Simulation summary

Task: estimate the r2SCAN result for a neutral V_P center (site 3 of 4) in orthorhombic In8P7As (Pmmm) (supercell of 32 atoms).
Answer: electronic DOS in a window of about ±0.4 eV centered on the Fermi energy 0.323 states/eV per atom

Q: What does HSE06 give for cubic TiMnRuAl (F-43m)?
A: The electronic DOS in a window of about ±0.4 eV centered on the Fermi energy is 0.356 states/eV per atom, the spin polarization ratio near the Fermi energy is 39.98 % and the largest local spin magnetic moment μ_spin is 4.165 μB.

Task: estimate the LDA result for a neutral V_Cl center (site 2 of 3) in orthorhombic Ru2Cl5I (Amm2) (supercell of 32 atoms).
Answer: electronic DOS in a window of about ±0.4 eV centered on the Fermi energy 0.787 states/eV per atom

Q: What does LDA give for trigonal Y9Al3SO2 (P-3m1)?
A: The electronic DOS in a window of about ±0.4 eV centered on the Fermi energy is 0.618 states/eV per atom.